Computed values

When WPdGe (P-62m) is calculated with rSCAN, the energy of formation is 0.2 eV/atom.
When TaCu (C2/m) is calculated with PET-OMat-S (machine-learned potential), the energy of formation is 0.2 eV/atom.
We ran PBE+U on Li3FeP2O8 (P2_1/m) and found that its energy of formation is -2.6 eV/atom.
When Pd3In3Sn2 (R3m) is calculated with PET-OMat-S (machine-learned potential), the energy of formation is -0.3 eV/atom.
When In5P2As3 (R3m) is calculated with DFT (PBE), the energy of formation is -0.2 eV/atom.
When Cd3FeCoO6 (R-3c) is calculated with PBE+U, the energy of formation is -1.3 eV/atom.
When SnSi4C3Ge2 (R3m) is calculated with r2SCAN+rVV10 (remark: doubtful: it includes the strain energy of another functional's geometry), the energy of formation is 0.1 eV/atom.
We ran DFT (PBEsol) on HfNbP2 (P-3m1) (P-3m1 site ordering, fraction of unlike pairs = 25%) and found that its energy of formation is -1.1 eV/atom.
We ran DFT (PBE) on AlTaO4 (I-4m2) (remark: doubtful: it includes the strain energy of another functional's geometry) and found that its energy of formation is -2.8 eV/atom.
When SnZnO2 (C2/m) is calculated with SevenNet-l3i5 (machine-learned potential) (remark: doubtful: it includes the strain energy of another functional's geometry), the energy of formation is -1.1 eV/atom.
We ran PET-OMat-S (machine-learned potential) on CsNaH2 (R-3m) and found that its energy of formation is -0.1 eV/atom.
When Hf4CN2 (Cmme) is calculated with PET-OMAD-S (machine-learned potential), the energy of formation is -1.4 eV/atom.
When NbTaSi4 (F222) is calculated with DFT-LDA, the energy of formation is -0.6 eV/atom.
When B3Al2As5 (C2) is calculated with r2SCAN meta-GGA, the energy of formation is -0.2 eV/atom.
Experimentally, InN (P63mc) has a formation enthalpy of -4.8 kcal/mol (298 K). When rock-salt indium nitride (Fm-3m) is calculated with DFT (PBEsol), the energy of formation is 0.1 eV/atom.
We ran r2SCAN meta-GGA on Al2SeS (P-6m2) (remark: doubtful: it includes the strain energy of another functional's geometry) and found that its energy of formation is -0.9 eV/atom.
We ran DFT (PBE) on Ga3InAs4 (Cm) and found that its energy of formation is -0.3 eV/atom.
We ran r2SCAN meta-GGA on SnSiC2 (P6_3mc) and found that its energy of formation is 0.3 eV/atom.
When CoBi2GeO6 (R3) is calculated with DFT (PBE) (remark: doubtful: it includes the strain energy of another functional's geometry), the energy of formation is -1.1 eV/atom.
When Ge5C3 (Pmm2) is calculated with TPSS (remark: doubtful: it includes the strain energy of another functional's geometry), the energy of formation is 0.5 eV/atom.
In the lab, CuZn (Pm-3m) shows a formation enthalpy of -23.45 kJ/mol (β′, 298 K). When B2 CuZn is calculated with MACE-MPA-0 (machine-learned potential), the energy of formation is -0.1 eV/atom.
When Pd2Ni2SiGe3 (Pm) is calculated with MACE-MPA-0 (machine-learned potential), the energy of formation is -0.4 eV/atom.
When MgHg3S2Se2 (Amm2) is calculated with DFT (PBEsol), the energy of formation is -0.5 eV/atom.
When Ca2ScNbO6 (Pmm2) is calculated with DFT (PBEsol), the energy of formation is -3.1 eV/atom.